Computed values

[transition-state theory on rev-vdW-DF2//r2SCAN+rVV10] a-SiO₂ slab with 4.1 surface OH per nm², reaction CH3O3S* + H* → MeSO3H at a full inhibitor layer of methanesulfonic acid (bound by MeSO3H + OH* → CH3SO3* + H2O; 3.4 per nm²), 1.45 nm² periodic slab model (remark: r2SCAN+rVV10 missed its lab check on layers' densities and losses; one patch of a glass that a learned potential made; the products lie above the transition state; the slab has a lower form): kB T² d ln k_fwd/dT at 250 °C = 0.88 eV, log10[k₊ (s⁻¹)] for the forward reaction at 250 °C = 3.6